Computed values

1. stillwellite (CeSiBO5) (P31, trigonal): r2SCAN+U (remark: the magnetic order is undecided) magnetic moment per atom 0.1 μB per atom
2. Fe3O3N (Ima2, orthorhombic): r²SCAN magnetic moment per atom 0.7 μB per atom
3. PbLi2O2 (P21/m, monoclinic): r²SCAN magnetic moment per atom 0.0 μB per atom
4. TlNaI4 (F222, orthorhombic): GGA-PBE magnetic moment per atom 0.0 μB per atom
5. Ir7Sc4Si6 (Im-3m, cubic): GGA-PBE magnetic moment per atom 0.0 μB per atom
6. lithium monosilicide (P4/mmm, tetragonal): r²SCAN magnetic moment per atom 0.0 μB per atom
7. TcV2Si (Ama2, orthorhombic): r²SCAN magnetic moment per atom 0.0 μB per atom
8. FeCaO2Br (C2/m, monoclinic): r2SCAN+rVV10 magnetic moment per atom 0.0 μB per atom
9. ScMn2B2 (I4/mmm): r²SCAN magnetic moment per atom 0.0 μB per atom
10. strontium iron rhenium oxide (I4/m, tetragonal): r²SCAN magnetic moment per atom 0.3 μB per atom [observed: saturation moment per atom = 0.26 μB (double perovskite, 4.2 K, at 5 T)]
11. In2CoSc (Cmcm, orthorhombic): r²SCAN magnetic moment per atom 0.0 μB per atom
12. barium manganese arsenide (I4/mmm, tetragonal): HSE magnetic moment per atom 0.0 μB per atom